DFT results

Formula & Case & Functional & Remark & Result \\
\hline
second transition state in the aqueous cleavage of the Si-O bond of Si-OH at a bridgehead of the cage Si(OSiH2O)3SiH (a cluster model of SiO2) by water & 3 further explicit waters, in pure water, associative path; at this point: 2 H transfers & B3LYP-D4/C-PCM & - & length of the Si–O bond to the leaving group 1.694 Å; modulus of the imaginary frequency ω$_i$ 657 cm⁻¹ \\
hydroxylated HfO$_2$ (monoclinic) (001), 7.6 bridging OH/nm^2 & reaction O-H* + Ta(NMe2)5 → O-Ta(NMe2)4* + HNMe2 (first ligand exchange), lateral cell area of 1.06 nm² & r2SCAN+rVV10 & crowded by its periodic images & ZPE contribution to the surface reaction barrier E$_a$, referenced to the adsorbed reactant -0.06 eV; ZPE correction to the transition state energy, referenced to the separated reactants -0.06 eV \\